Simulation summary

At the PBEsol level, zirconium nickel stannide half-Heusler shows a hole mass (harmonic mean over directions) of 0.620 m_e, a shear modulus (Hill average) of 79.76 GPa, a Young's modulus (Hill average) of 199.9 GPa, an elastic constant C11 of 258.4 GPa, an elastic constant C12 of 72.95 GPa and an elastic constant C44 of 72.11 GPa. Measurements on ZrNiSn (F-43m) find a shear modulus of 85 GPa (half-Heusler, isotropic polycrystal, printed as c44, RUS) and a Young's modulus of 214 GPa (half-Heusler, polycrystal, RUS).

According to PBEsol, B1 lithium fluoride (+1% uniaxial strain parallel to [001]) (remark: doubtful) has a hole mass (harmonic mean over directions) of 2.252 m_e.

At the PW91 level, zinc-blende boron nitride (+1% biaxial strain in (111), no Poisson relaxation) shows a hole mass (harmonic mean over directions) of 0.528 m_e, an energy relative to the unstrained cell of 3.603 meV/atom and a mean in-plane stress, positive in tension of 9.966 GPa.

According to PBE, wurtzite magnesium selenide (P63mc) ((0001) in-plane biaxial strain of -2%) has a hole mass (harmonic mean over directions) of 0.594 m_e, an energy relative to the unstrained cell of 5.124 meV/atom and a mean in-plane stress, positive in tension of -1.548 GPa.

According to PBE, YGaN2 (P3m1) (-1% biaxial strain in the (0001) plane) (remark: doubtful) has a hole mass (harmonic mean over directions) of 4.350 m_e.

According to PBEsol, BeMoO4 (I-4) (remark: doubtful) has a hole mass (harmonic mean over directions) of 2.407 m_e.

At the LDA level, trigonal AlBNP (P3m1) (+0.5% uniaxial strain parallel to [11-20]) shows a hole mass (harmonic mean over directions) of 0.406 m_e, an energy relative to the unstrained cell of 0.309 meV/atom and a uniaxial stress, positive in tension of 1.745 GPa.

At the PBE level, zinc-blende ZnTe ((110) in-plane biaxial strain of -0.5%) shows a hole mass (harmonic mean over directions) of 0.195 m_e. When unstrained ZnTe (zincblende, F-43m) is measured, the hole mass is 0.65 m_e.

According to PBE, half-Heusler HfPtGe (F-43m) has a hole mass (harmonic mean over directions) of 0.323 m_e.

According to r2SCAN, trigonal MgZn2Te3 (P3m1) has a hole mass (harmonic mean over directions) of 0.282 m_e.

According to revPBE, tetragonal ordered Mg0.5Hg0.5S (P-4m2) (uniaxial [001] strain of -3%, laterally clamped) has a hole mass (harmonic mean over directions) of 0.401 m_e.

At the mBJ level, NaNCO (R3m) (+1.5% biaxial strain in the (0001) plane, other dimensions held) shows a hole mass (harmonic mean over directions) of 3.485 m_e.

According to r2SCAN, cubic indium monophosphide (F-43m) ((111) in-plane biaxial strain of +1%) has a hole mass (harmonic mean over directions) of 0.160 m_e, an energy relative to the unstrained cell of 1.926 meV/atom and a mean in-plane stress, positive in tension of 1.426 GPa. In experiments on unstrained InP (sphalerite, F-43m), the hole mass is 0.4 m_e.

At the WC level, cubic boron monophosphide ((111) in-plane biaxial strain of -1.5%) shows a hole mass (harmonic mean over directions) of 0.288 m_e.

At the MS2 level, tetragonal ordered Ga0.5In0.5P (P-4m2) shows a hole mass (harmonic mean over directions) of 0.208 m_e.

At the r2SCAN level, cubic aluminum monophosphide shows a hole mass (harmonic mean over directions) of 0.361 m_e.

According to WC, CaAl2C2 (P-3m1) has a hole mass (harmonic mean over directions) of 0.475 m_e.

According to PBEsol, CaCl2-type calcium dibromide has a hole mass (harmonic mean over directions) of 0.863 m_e, a shear modulus (Hill average) of 10.22 GPa, a Young's modulus (Hill average) of 26.44 GPa, a Poisson's ratio (Hill average) of 0.294 and a longitudinal speed of sound in a polycrystal of 3.178 km/s.

At the PBEsol level, hexagonal lithium niobite (P63/mmc) shows a hole mass (harmonic mean over directions) of 0.637 m_e.

At the SCAN level, cubic potassium metatantalate (Pm-3m) ((001) in-plane biaxial strain of -3.6%) (remark: doubtful) shows a hole mass (harmonic mean over directions) of 1.425 m_e.

At the PBEsol level, tetragonal TiSi2C3 (I-4m2) ((001) in-plane biaxial strain of +2%) shows a hole mass (harmonic mean over directions) of 0.745 m_e, a shear modulus (Hill average) of 87.77 GPa, a Young's modulus (Hill average) of 227.0 GPa, an elastic constant C11 of 370.2 GPa and an elastic constant C12 of 48.70 GPa.

At the LDA+SOC level, antifluorite dilithium telluride (Fm-3m) shows a hole mass (harmonic mean over directions) of 0.395 m_e.

At the PBEsol level, antifluorite Li2S (Fm-3m) (+2.4% biaxial strain in the (111) plane, other dimensions held) shows a hole mass (harmonic mean over directions) of 0.727 m_e, an energy relative to the unstrained cell of 5.475 meV/atom and a mean in-plane stress, positive in tension of 2.293 GPa.

At the rVV10 level, KLaS2 (R-3m) (at 4.5 GPa) shows a hole mass (harmonic mean over directions) of 0.718 m_e.

According to LDA, half-Heusler ScNiSb (F-43m) (remark: doubtful: the gap is so narrow that the bands may be inverted) has a hole mass (harmonic mean over directions) of 0.363 m_e.

At the PBE level, trigonal ScInGaN3 (P3m1) shows a hole mass (harmonic mean over directions) of 0.680 m_e.

At the r2SCAN+D3(BJ) level, zinc-blende ZnS (F-43m) (+2.4% biaxial strain in the (001) plane) shows a hole mass (harmonic mean over directions) of 0.398 m_e, an energy relative to the unstrained cell of 6.151 meV/atom and a mean in-plane stress, positive in tension of 2.155 GPa. In the lab, unstrained ZnS (zincblende, F-43m) shows a hole mass of 0.59 m_e (300 K).

At the PBE level, tetragonal GaAl2N3 (I4/mmm) (+3% uniaxial strain parallel to [100]) (remark: doubtful) shows a hole mass (harmonic mean over directions) of 0.556 m_e.

According to PBEsol, KYSe2 (R-3m) (on the lattice of KYS2) has a hole mass (harmonic mean over directions) of 0.378 m_e.

At the WC level, Cu2O (Pn-3m) (-1.5% biaxial strain in the (001) plane) shows a hole mass (harmonic mean over directions) of 0.375 m_e, an energy relative to the unstrained cell of 0.953 meV/atom and a mean in-plane stress, positive in tension of -0.612 GPa. Experimentally, unstrained Cu2O (Pn-3m) has a hole mass of 0.58 m_e (cyclotron resonance).

According to GFN1-xTB (tight binding), cubic BAs (F-43m) (+3% biaxial strain in the (001) plane, other dimensions held) has a hole mass (harmonic mean over directions) of 0.192 m_e, an energy relative to the unstrained cell of 25.77 meV/atom and a mean in-plane stress, positive in tension of 9.784 GPa.

According to r2SCAN, tetragonal ordered Mg0.5Zn0.5O (P4/mmm) (shear strain of +4.5% between the [001] and [100] directions) (remark: doubtful) has a hole mass (harmonic mean over directions) of 0.766 m_e.